Calculated properties

DFT-PBEsol run on cubic ZrN (space group Fm3̄m), random substitution of zirconium by aluminum, defect-to-lattice-site ratio 5.8:100, corresponding to 12% of the zirconium positions finished: typical Al–Al nearest-neighbor distance = 3.09 Å, typical dNN(Al→Zr) = 3.14 Å, typical dNN(Al→N) = 2.09 Å, typical Zr–Zr nearest-neighbor distance = 3.17 Å, typical dNN(Zr→N) = 2.25 Å, typical N–N nearest-neighbor distance = 3.06 Å
DFT-PBEsol run on orthorhombic AlZr (space group Cmcm), vacancies created by randomly removing Al atoms, defect-to-lattice-site ratio 6.2:100, corresponding to 12% of the aluminum positions finished: typical Al–Al nearest-neighbor distance = 2.60 Å, typical dNN(Al→Zr) = 2.83 Å, typical Zr–Zr nearest-neighbor distance = 3.18 Å
DFT-PBEsol run on cubic AlIr (space group Pm3̄m), random substitution of aluminum by iridium, defect-to-lattice-site ratio 2.8:100, corresponding to 6% of the aluminum positions (remark: a cell changed shape, which a film might not allow) finished: typical Al–Al nearest-neighbor distance = 2.93 Å, typical dNN(Al→Ir) = 2.54 Å, typical Ir–Ir nearest-neighbor distance = 2.91 Å
DFT-PBEsol run on cubic AlMo₃ (space group Pm3̄n), vacancies created by randomly removing Mo atoms, defect-to-lattice-site ratio 3.1:100, corresponding to 4% of the molybdenum positions finished: typical Al–Al nearest-neighbor distance = 4.20 Å, typical dNN(Al→Mo) = 2.70 Å, typical Mo–Mo nearest-neighbor distance = 2.45 Å
DFT-PBEsol run on cubic AlRh (space group Pm3̄m), vacancies created by randomly removing Al atoms, defect-to-lattice-site ratio 6.1:100, corresponding to 12% of the aluminum positions finished: typical Al–Al nearest-neighbor distance = 2.91 Å, typical dNN(Al→Rh) = 2.52 Å, typical Rh–Rh nearest-neighbor distance = 2.91 Å
DFT-PBEsol run on hexagonal Ti (space group P6₃/mmc), random substitution of titanium by aluminum, defect-to-lattice-site ratio 3.1:100 finished: typical Al–Al nearest-neighbor distance = 3.98 Å, typical dNN(Al→Ti) = 2.81 Å, typical Ti–Ti nearest-neighbor distance = 2.82 Å
DFT-PBEsol run on a-Zr₄Al₃, from a melt-quench simulation (remark: a learned potential made the glass) finished: typical Al–Al nearest-neighbor distance = 2.64 Å, representative nearest-Zr distance for Al atoms = 2.80 Å, typical Zr–Zr nearest-neighbor distance = 2.98 Å
DFT-PBEsol run on orthorhombic AlHf (space group Cmcm), vacancies created by randomly removing Al atoms, defect-to-lattice-site ratio 6.2:100, corresponding to 12% of the aluminum positions finished: typical Al–Al nearest-neighbor distance = 2.58 Å, typical dNN(Al→Hf) = 2.82 Å, typical Hf–Hf nearest-neighbor distance = 3.13 Å
DFT-PBEsol run on Mo2N (space group I41/amd), randomly placed Al atoms on Mo sites, 6.2 per 100 lattice sites, or 9% of the Mo sites (remark: the perfect host distorts too; even the perfect host changes shape in PBEsol, so it may not keep this structure) finished: typical Al–Al nearest-neighbor distance = 3.18 Å, typical dNN(Al→N) = 1.98 Å, typical dNN(Al→Mo) = 2.71 Å, typical N–N nearest-neighbor distance = 2.78 Å, typical dNN(N→Mo) = 2.08 Å, typical Mo–Mo nearest-neighbor distance = 2.73 Å
DFT-PBEsol run on amorphous Mo50Al50, melt-quenched (remark: a learned potential made the glass) finished: typical Al–Al nearest-neighbor distance = 2.60 Å, representative nearest-Mo distance for Al atoms = 2.61 Å, typical Mo–Mo nearest-neighbor distance = 2.56 Å
DFT-PBEsol run on RuAl (space group Pm-3m), antisite disorder, long-range order parameter 0.75, where 1 is ordered and 0 random finished: typical Al–Al nearest-neighbor distance = 2.71 Å, typical dNN(Al→Ru) = 2.53 Å, typical Ru–Ru nearest-neighbor distance = 2.65 Å
DFT-PBEsol run on NiAl (space group Pm-3m), randomly placed Ni atoms on Al sites, 11.8 per 100 lattice sites, or 24% of the Al sites (remark: a cell changed shape, which a film might not allow) finished: typical Al–Al nearest-neighbor distance = 2.75 Å, typical dNN(Al→Ni) = 2.41 Å, typical Ni–Ni nearest-neighbor distance = 2.46 Å
DFT-PBEsol run on cubic AlPd (space group P2₁3), vacancies created by randomly removing Al atoms, defect-to-lattice-site ratio 6.2:100, corresponding to 12% of the aluminum positions finished: typical Al–Al nearest-neighbor distance = 2.95 Å, typical dNN(Al→Pd) = 2.53 Å, typical Pd–Pd nearest-neighbor distance = 2.93 Å
DFT-PBEsol run on tetragonal AlRe₂ (space group I4/mmm), vacancies created by randomly removing Al atoms, defect-to-lattice-site ratio 6.2:100, corresponding to 19% of the aluminum positions (remark: a cell changed shape, which a film might not allow) finished: typical Al–Al nearest-neighbor distance = 2.97 Å, typical dNN(Al→Re) = 2.62 Å, typical Re–Re nearest-neighbor distance = 2.57 Å